{"compound": "gas-phase dissociative electron attachment e⁻ + Zr(NEtMe)3 → Zr(NEtMe)2 + NEtMe⁻", "method": "ωB97M-V//ωB97X-D3(BJ)", "remark": "not checked against measurements; a ground state's spin is unsure; spin-contaminated", "thermodynamic threshold (T = 0 K) [eV]": 3.23}
{"compound": "dissociative electron ionisation of an isolated MoF2 molecule into MoF⁺, atomic fluorine and 2 outgoing electrons", "method": "B2GP-PLYP-D3(BJ)//ωB97X-D3(BJ)", "remark": "not checked against measurements", "thermodynamic threshold (T = 0 K) [eV]": 13.18}